The reaction Fe* + 3 F* + 3 Al(CH3)3(g) → Fe vacancy + Fe(CH3)3(g) + 3 AlF(CH3)2(g) at a top Fe atom (originally bonded to 5 F) on FeF₃(011̄2) at its fivefold site (periodic surface cell, 1.33 nm² in area) was studied in RPBE//r2SCAN+rVV10 (remark: r2SCAN+rVV10 missed its lab check on which materials etch), where its overall reaction energy per atom removed equals 0.56 eV.
A substitutional Y atom in diamond-cubic germanium (at the measured lattice, charge 0, spin 1/2, about C3v symmetry, nucleus: Ge with 4 Ge at 2.45 to 2.48 Å, 4.35 Å from the atom with the most spin, mean of 3 alike) was studied in HSE (remark: this charge is never the stable one; probably depends on the cell's size; sensitive to the k-mesh), where its net spin on the atom (in its Voronoi cell) equals 0.027 electrons, its net s spin on the atom (in its PAW sphere) equals 0.002 electrons and its net p spin on the atom (in its PAW sphere) equals 0.015 electrons.
Within harmonic transition-state theory on RPBE//rev-vdW-DF2, the reaction O2* → 2 O* on Ir(111) precovered with 2.5 Me-amd per nm² (1.61 nm² cell, Me-amd: N,N'-dimethylacetamidinate) (remark: an adsorbed state may be short-lived) is found to have a log10 of the forward rate constant in s⁻¹ (200 °C) of 12.3, a log10 of the forward rate constant in s⁻¹ (300 °C) of 12.4 and a log10 of the forward rate constant in s⁻¹ (400 °C) of 12.5.
Within LAK on r2SCAN geometries, a Ga atom (bonded to 5 O; 2.67 Å from the defect) at interstitial H (charge -1; as a hydroxyl; nearest metals Ga at 2.6 Å, Ga at 2.7 Å, In at 2.9 Å, Ga at 3.0 Å and Ga at 3.4 Å) in glassy InGaZnO₄ (remark: such values missed their lab check; a learned potential made the glass; metals trap two of the electrons, and in HSE06 such forms are almost never as stable as charge +1; includes a lasting rearrangement of the glass; the sign means little, as η is near 1) is found to have a quadrupole coupling C_Q of ⁷¹Ga of -22.5 MHz.
An O atom (neighbours Ga at 1.84 Å (which has 4 O), In at 2.05 Å (6 O), In at 2.10 Å (5 O); 3.77 Å from the defect) at interstitial H (charge -1; as H on metal; nearest metals Zn at 1.9 Å, Ga at 2.0 Å, In at 2.1 Å, In at 3.1 Å and In at 3.1 Å) in amorphous In-Ga-Zn oxide (In:Ga:Zn = 10:1:1) was studied in LAK ΔSCF on r2SCAN geometries (remark: not checked against measurements; a learned potential made the glass; usually not the lowest form at this charge; without the cell's charged background, about 0.2 eV higher per unit of positive charge), where its core-level O 1s binding-energy shift (relative to its element's mean in the defect-free film) equals -0.04 eV.
The band of the O-H stretch of hydrogen-bonded OH bonded to Si (2 modes per cell) at the reacting site after the step Hf-O-H* + SiH(NMe2)3 → Hf-O-SiH(NMe2)2* + HNMe2 (earlier: HfCl4 binds at O-H and loses Cl as HCl, then H2O replaces the grafted group's Cl with OH, releasing HCl (three times)) on OH-terminated α-cristobalite SiO₂(101) with 4.9 single Si-OH groups per nm² (computational cell 1.6 nm² in area) was studied in GGA-PBEsol (remark: not checked against measurements; the product may have lower forms; rough, from few k-points), where its infrared intensity (per cell, summed over both in-plane directions) equals 4100 km/mol.
Within RPBE//rev-vdW-DF2, O₂ on Al/Ru-terminated RuAl(110) (remark: the same calculation in rev-vdW-DF2 missed its lab check on binding energies; some starts fell apart, so it may be short-lived) is found to have a harmonic free energy of adsorption at 10 Pa (200 °C) of -0.36 eV, a harmonic free energy of adsorption at 10 Pa (300 °C) of -0.11 eV and a harmonic free energy of adsorption at 10 Pa (400 °C) of 0.13 eV.
Within RPBE//r2SCAN+rVV10, the etch step (*Ge)(*Si)SiH2 → the surface without it + SiH2(g) (SiH2 leaving; once the site has reacted with 1 H2) on Si0.5Ge0.5(100)-(2×1), with one H on each dimer atom (at the Si that starts bonded to H at 1.49, H at 1.49, Si at 2.35 and Ge at 2.39 Å, whose 2.39 Å bond breaks, whose 2.35 Å bond breaks, 1.22 nm² cell) (remark: r2SCAN+rVV10 missed its lab check on desorption; one random arrangement of the alloy) is found to have a reaction energy (to the separated products) of 3.68 eV.
gaseous MnCp(C2Me2)(CO)⁻ (quartet, anion of: (2-butyne)(carbonyl)(cyclopentadienyl)manganese) was studied in ωB97X-D3(BJ) (remark: a ground state's spin is unsure), where its Hirshfeld spin population on the 2-butyne ligand equals -0.1 and its Hirshfeld spin population on the carbonyl ligand equals -0.27.
An O atom (neighbours Ga at 1.87 Å (which has 4 O), Ga at 1.93 Å (3 O), Zn at 2.10 Å (4 O); 2.94 Å from the defect) at an O vacancy (charge 0; the missing O was bonded to 2 Ga and 1 Zn; nearest metals Ga at 1.2 Å, Ga at 1.6 Å, Zn at 2.1 Å, Zn at 2.8 Å and Ga at 3.2 Å) in gallium zinc oxide (amorphous, 1 Ga per 1 Zn) (broadening of 1 eV, energy axis shifted so the ZnO peak matches experiment) was studied in LAK with a full core hole on r2SCAN geometries (remark: not checked against measurements; a learned potential made the glass), where its peak cross-section of the O K-edge absorption (1st of 2 peaks) equals 1.42 Mb and its peak cross-section of the O K-edge absorption (2nd of 2 peaks) equals 0.75 Mb.
A Co substitutional on Zn in wurtzite zinc oxide (total magnetic moment 4 μB for q = +1 and 3 μB for q = 0) was studied in HISS, where its mass-weighted displacement ΔQ between the charge states (+1/0) equals 1.36 amu^½ Å and its largest displacement of an atom between the charge states (+1/0) equals 0.12 Å.
An O atom (bonded to 2 In and 1 Zn at 1.89 to 2.15 Å) in a-InGaZnO (In:Ga:Zn = 1:2:1) (melt-quench model no. 6, without defects) was studied in r²SCAN (remark: such values missed their lab check; a learned potential made the glass), where its quadrupole coupling C_Q of ¹⁷O equals 5.77 MHz and its field-gradient asymmetry η equals 0.22.